r2SCAN+U run on brannerite-type MnV2O6(010) slab (C2/m), terminated by MnV2O6 over MnV2O6 finished: surface energy = 0.92 J/m2
r²SCAN run on Cr2 Ga1 V3(101) slab (P4/mmm), terminated by VCr over VGa finished: surface energy = 2.42 J/m2
r²SCAN run on Dy1 Ge2 Pt2(112) slab (P4/nmm), terminated by PtGe over Dy2Pt2Ge2 finished: surface energy = 0.98 J/m2
r²SCAN run on Li1 O2 Ru1(010) slab (Pnnm), terminated by a half-occupied layer of O over LiRu finished: surface energy = 1.85 J/m2
r²SCAN run on HfZr2C3 (C2/m), (010) surface, ending in HfZrC2 over Zr2C2 finished: surface energy = 3.63 J/m2
r²SCAN run on Al1 Bi2 Ti4(101) slab (I4/mcm), terminated by Ti over Bi finished: surface energy = 1.27 J/m2
r²SCAN run on Cu2 Si1 Sr1(10-11) slab (R-3m), terminated by a half-occupied layer of Si over Cu finished: surface energy = 1.20 J/m2
r²SCAN run on B2 Pu1 Ru3(0001) slab (P6/mmm), terminated by a half-occupied layer of PuB2 over 3 Ru finished: surface energy = 2.70 J/m2
r²SCAN run on famatinite-type Cu3AsSe4(102) slab, terminated by Cu3AsSe4 over Cu3AsSe4 finished: surface energy = 0.29 J/m2
r²SCAN run on NiAs-type MnSb(0001) slab, terminated by a half-occupied layer of Sb over Mn finished: surface energy = 0.94 J/m2
r2SCAN+U run on Li1 Mo3 O16 P3(001) slab (P-1), terminated by O over O finished: surface energy = 0.59 J/m2
r²SCAN run on Ti2GeSi (P21/m), (100) surface, ending in TiSi over Ge finished: surface energy = 1.68 J/m2